Computed values

low-density non-crystalline InGaZnO4 (mass density 4.75 g/cm³), O atom (bonded to 2 In and 1 Ga at 1.84 to 2.20 Å), no defects, quench #7
functional: r2SCAN with semicore states
remark: such values missed their lab check; a learned potential made the glass
¹⁷O QCC (C_Q): 4.88 MHz

transformation of surface-bound Ti(NH2)Br3 into surface-bound Ti(HBr)(NH)Br2 on the nitrogen/titanium-terminated (100) face of TiN
functional: r2SCAN+rVV10//rev-vdW-DF2
remark: this method puts whole depositions too far uphill
reaction energy with each species adsorbed separately: 2.57 eV

water-induced Ge–O bond scission in aqueous Ge(OH)2F-OGe(OH)3 (a molecular model of GeO2), in neat water with 3 additional explicit waters, associative route
functional: LC-ωPBE-D3(BJ)/SMD//B3LYP-D4
remark: this method missed its lab check; the change with temperature is unreliable
log₁₀(k_TST/s⁻¹) per bond (pure H₂O, 80 °C): 7.9
log₁₀(k_TST/s⁻¹) per bond (pure H₂O, 160 °C): 7.0

Zn–Cl bond scission of ZnCl* to Zn* + Cl* over Cu(111)
functional: rev-vdW-DF2
remark: this method missed its lab check
E_a from the adsorbed reactant: 0.24 eV

neutral C atom interacting with a neutral Hg atom in vacuum, lowest-energy electronic solution found, classical scattering integral over the repulsive part of the pair potential, energy as E_CM
functional: scalar-relativistic Hartree-Fock
remark: not checked against measurements
momentum-transfer cross section at 100 eV: 2.87 Å²
momentum-transfer cross section at 300 eV: 1.70 Å²
momentum-transfer cross section at 1000 eV: 0.856 Å²
momentum-transfer cross section at 3000 eV: 0.397 Å²

Si–N bond cleavage by aqueous OH⁻ in the silicon nitride cluster model Si(NHSiH3)(OH)2-NHSiH3, microsolvated by 3 extra waters, 1 mol/L etchant, associative route
functional: LC-ωPBE-D3(BJ)/SMD//B3LYP-D4
remark: this method missed its lab check; ωB97M-V's Si-N barriers are far below those from measured etch rates
Gibbs free energy barrier at 25 °C (largest rise from the reactants or any preceding minimum): 68.9 kJ/mol
log10 of the Eyring rate constant per bond (s⁻¹) at 25 °C and 1 M etchant: 0.7

zinc telluride (ZnTe), iron at the zinc position (FeZn), Δμ_i = 0 for all elements, relative to the elemental phases
functional: HSE06
remark: a hybrid suits this metal reservoir poorly; not checked against measurements
formation energy with the Fermi level at midgap: 0.54 eV
favored charge state for the Fermi level at the gap center: 0.00 e
defect formation energy ΔH_D,q (q = 0, E_F = E_V): 0.54 eV
defect formation energy ΔH_D,q (q = -1, E_F = E_V): 2.32 eV

OH/H2O-terminated GaN(0001) (3:1 ratio, all surface Ga atoms capped), band of the O-H stretch of weakly hydrogen-bonded OH bonded to Ga (5 modes per cell), computational cell 1.0 nm² in area
functional: rev-vdW-DF2
remark: the slab has an unscreened polarization field
intensity-weighted mean harmonic frequency: 3524 cm^-1

aqueous reaction in which a water molecule cleaves the B-O bond of BF2-OSi(OH)3 (model cluster for borosilicate glass), in neat water with 3 additional explicit waters, associative route
functional: DLPNO-CCSD(T)/CBS//B3LYP-D4 plus ωB97M-V/SMD solvation
remark: this method missed its lab check
relative Gibbs energy of the pre-reactive complex (25 °C, separated reactants as zero): 7.9 kJ/mol
Gibbs free energy of the first intermediate (adduct) relative to the separated reactants at 25 °C: -30.7 kJ/mol
G_rel of the 2nd TS (3 H transfers, T = 25 °C, zero at isolated reactants): -4.0 kJ/mol
G(INT2, adduct) − G(separated reactants) at 25 °C: -7.4 kJ/mol
free energy at 25 °C of the third activated complex (cleavage of the B-O bond) with the separated reactants taken as zero: 11.9 kJ/mol
product-complex free energy at 25 °C, referenced to the free reactants: -16.8 kJ/mol

gaseous LaF3, name: lanthanum trifluoride
functional: PBE0-D3(BJ)//ωB97X-D3(BJ)
remark: not checked against measurements
EA_vert: 0.82 eV
adiabatic electron affinity E_ea: 0.86 eV
negative-ion vertical detachment energy: 1.08 eV

AlTiCu2 in Fm-3m, #225
functional: r2SCAN + Boltzmann transport with electron-phonon scattering
remark: this method missed its lab check on Hall coefficients for a constant mean free path
ordinary Hall effect (OHE) coefficient at 295 K (weak field, negative for electrons): -2.07 ×10⁻¹⁰ m³/C
Hall mobility limited by electron-phonon scattering at T = 295 K: 13 cm²/(V s)

α-quartz silicon(IV) oxide, interstitial potassium (K_i), charge +1, atom: O with 2 Si at 1.64 Å and 1 K at 2.58 Å, 2.6 Å from the defect
functional: PBEsol ΔSCF on r2SCAN geometries
remark: such values missed their lab check
O 1s BE shift vs. pristine crystal: 1.09 eV

gaseous As(OEt)3, name: triethoxyarsine
functional: ωB97X-D3(BJ)
shortest center-to-ligand As-O distance: 1.754 angstrom
maximum centre-to-ligand As–O distance: 1.786 angstrom
minimum bond angle θ(O–As–O): 94 degrees
widest O–As–O angle: 101 degrees

gallium monophosphide (GaP), gallium–phosphorus divacancy (VGa–VP), charge +2, spin 1, about Cs symmetry, nucleus: P with 4 Ga at 2.36 to 2.38 Å, 6.61 Å from the atom with the most spin, mean of 2 alike
functional: r2SCAN on HSE06 geometries
remark: the isotropic part lacks core polarization
isotropic ³¹P hyperfine coupling constant: 16.2 MHz
axial hyperfine parameter b of phosphorus-31 (with A∥ = a + 2b): 8.59 MHz

reaction Al(CH3)* + H* → Al* + CH4* on Al/Ni-terminated NiAl(110)
functional: rev-vdW-DF2
remark: this method missed its lab check
E_act vs. separately adsorbed reactants: 1.85 eV

neutral B atom interacting with a neutral Zr atom in vacuum, lowest-lying state found, rV(r)/(Z_1Z_2) in atomic units
functional: scalar-relativistic r2SCAN
remark: not checked against measurements; r2SCAN's free Zr atom has a configuration that isn't the lowest in CCSD(T)
Coulomb screening function at an internuclear distance of 0.7 Å: 0.0393
Coulomb screening function at an internuclear distance of 0.8 Å: 0.0274
Coulomb screening function at an internuclear distance of 0.9 Å: 0.0185
Coulomb screening function at an internuclear distance of 1 Å: 0.0123
Coulomb screening function at an internuclear distance of 1.1 Å: 0.00803
Coulomb screening function at an internuclear distance of 1.2 Å: 0.00498